Computed values

According to transition-state theory on ωB97M-V//r2SCAN+rVV10, ethanol adsorbed on amorphous SiO2 with 4.1 OH per nm² (1.45 nm² cell, gas at 10 Pa) (remark: not checked against measurements; one patch of a glass that a learned potential made; the slab has a lower form) has a log10 of the equilibrium fractional coverage by the intact molecule, ignoring reactions (250 °C) of -4.2.